First-principles data

SiO₂(101) (α-cristobalite, 4.9 single silanols/nm²), band of the Si-O stretch of OH bonded to Hf and Si (one mode per cell) at the reacting site after the step O-HfCl(OH)2* + H2O → O-Hf(OH)3* + HCl (earlier: HfCl4 binds at O-H and loses Cl as HCl, then H2O replaces the grafted group's Cl with OH, releasing HCl (twice)), 1.6 nm² cell / rev-vdW-DF2 (remark: such values missed their lab check in r2SCAN+rVV10; the product may have lower forms) / ω_harm: 819 1/cm